DFT results

## Y2CoAg (space group P4/mmm), (110) surface, 4.7 Å film
GGA-PBEsol results
surface energy: 1.0 J m-2

## (11-20)-oriented Ti2Co2NiSi4 surface (space group P-3m1, trigonal), 7.6 Å thick film
GGA-PBEsol results
surface energy: 2.0 J m-2

## (100)-oriented TiVC surface (space group I-4m2, tetragonal), 6.2 Å thick film
MACE-MPA-0 (machine-learned potential) results
surface energy: 2.2 J m-2

## MnCo4Ni8 (space group C2/m), (100) surface, 3.9 Å film
r²SCAN results
surface energy: 2.7 J m-2